Simulation summary

CrVBO₇ (P1) (non-spin-polarized) was studied in r²SCAN+U, where its ρ_calc equals 2.68 g/cm^3.
Within r²SCAN+rVV10, AgCuInGaSe4 (I-4) is found to have a ρ_calc of 5.73 g/cm^3, an energy relative to competing phases of 4 meV per atom and a crystal binding energy relative to isolated atoms of 3.50 eV per atom.
Ca₂ThO₄ (Cmcm) was studied in r²SCAN+rVV10, where its ρ_calc equals 6.16 g/cm^3, its energy relative to competing phases equals 162 meV per atom and its crystal binding energy relative to isolated atoms equals 6.70 eV per atom.
Within r²SCAN, Ca2FeO4 (Cmce) is found to have a ρ_calc of 4.05 g/cm^3, an energy relative to competing phases of -6 meV per atom, a crystal binding energy relative to isolated atoms of 5.44 eV per atom and a DOS at the Fermi level of 0.12 per eV per atom.
Within r²SCAN, beta-Al₂TiO₅ is found to have a ρ_calc of 3.72 g/cm^3, an energy relative to competing phases of 22 meV per atom and a crystal binding energy relative to isolated atoms of 6.55 eV per atom. Experimentally, it has a density of 3.73 g/cm³ (tielite (pseudobrookite type)).
Fe₂CoPt (Fm3̄m) was studied in r²SCAN+rVV10, where its ρ_calc equals 11.83 g/cm^3, its energy relative to competing phases equals 115 meV per atom, its crystal binding energy relative to isolated atoms equals 5.40 eV per atom and its DOS at the Fermi level equals 1.01 per eV per atom.
Within r²SCAN, TiMoC2 (P63/mmc) is found to have a ρ_calc of 6.91 g/cm^3, a crystal binding energy relative to isolated atoms of 7.01 eV per atom and a DOS at the Fermi level of 0.081 per eV per atom.
Within PBE, Ni₂Mn₅O₁₂ (C2/m) is found to have a ρ_calc of 4.75 g/cm^3 and a crystal binding energy relative to isolated atoms of 4.96 eV per atom.
Within r²SCAN, Ti₂Mo₃As₄ (C2/m) is found to have a ρ_calc of 7.25 g/cm^3, an energy relative to competing phases of 24 meV per atom, a crystal binding energy relative to isolated atoms of 4.80 eV per atom and a DOS at the Fermi level of 0.45 per eV per atom.
Within r²SCAN+U, FeCrF6 (R-3) is found to have a ρ_calc of 3.82 g/cm^3.
Within r²SCAN, K₃W₂Cl₉ (R3m) is found to have a ρ_calc of 3.65 g/cm^3, an energy relative to competing phases of 20 meV per atom and a crystal binding energy relative to isolated atoms of 3.71 eV per atom.
RbInSb₂ (I4̄2d) was studied in r²SCAN+rVV10, where its ρ_calc equals 4.81 g/cm^3 and its crystal binding energy relative to isolated atoms equals 2.67 eV per atom.
Within r²SCAN+U, Y2FeCrO6 (P21/c) is found to have a ρ_calc of 5.70 g/cm^3 and an energy relative to competing phases of 3 meV per atom.
Cr₂UO₆ (P3̄1m) was studied in r²SCAN, where its ρ_calc equals 7.29 g/cm^3, its energy relative to competing phases equals -18 meV per atom and its crystal binding energy relative to isolated atoms equals 6.09 eV per atom. In experiments on Cr2UO6 (phase not stated), the density is 7.31 g/cm³ (calculated from X-ray cell, powder X-ray diffraction).
Cs2BaCdF6 (Fm-3m) (no spin) was studied in r²SCAN, where its ρ_calc equals 4.87 g/cm^3 and its crystal binding energy relative to isolated atoms equals 4.13 eV per atom.
Cs₈Co₂Se₆I₃ (Cm) was studied in r²SCAN+rVV10, where its ρ_calc equals 4.40 g/cm^3, its energy relative to competing phases equals 68 meV per atom and its crystal binding energy relative to isolated atoms equals 3.12 eV per atom.
SnH4 (Fd-3m) was studied in rev-vdW-DF2, where its ρ_calc equals 3.54 g/cm^3, its energy relative to competing phases equals 253 meV per atom and its DOS at the Fermi level equals 0.07 per eV per atom.
Within PBE, RbOH (Cmc2₁) is found to have a ρ_calc of 3.39 g/cm^3, an energy relative to competing phases of -171 meV per atom and a crystal binding energy relative to isolated atoms of 3.34 eV per atom. In experiments on RbOH (P21/m), the density is 3.203 g/cm³ (284 K).
K2CuSb (Cmcm) was studied in r²SCAN, where its ρ_calc equals 3.37 g/cm^3, its energy relative to competing phases equals 15 meV per atom and its crystal binding energy relative to isolated atoms equals 2.45 eV per atom.
Within r²SCAN, Ni₃Mn₄ThO₁₂ (Im3̄) is found to have a ρ_calc of 6.85 g/cm^3, an energy relative to competing phases of 96 meV per atom, a crystal binding energy relative to isolated atoms of 5.40 eV per atom and a DOS at the Fermi level of 0.20 per eV per atom.
Within r²SCAN, LaSb₅O₁₂ (R3̄m) is found to have a ρ_calc of 6.12 g/cm^3, an energy relative to competing phases of -21 meV per atom and a crystal binding energy relative to isolated atoms of 4.70 eV per atom.
K₃BiTe₃ (P2₁3) was studied in r²SCAN+rVV10, where its ρ_calc equals 4.34 g/cm^3, its energy relative to competing phases equals -13 meV per atom and its crystal binding energy relative to isolated atoms equals 2.78 eV per atom.
Within r²SCAN, scheelite-type NaReO₄ is found to have a ρ_calc of 5.49 g/cm^3, an energy relative to competing phases of -191 meV per atom and a crystal binding energy relative to isolated atoms of 5.31 eV per atom. As measured, it has a density of 5.24 g/cm³.
Within r²SCAN+U, Pb₅Mn₃O₁₂ (R3) is found to have a ρ_calc of 8.61 g/cm^3 and an energy relative to competing phases of 83 meV per atom.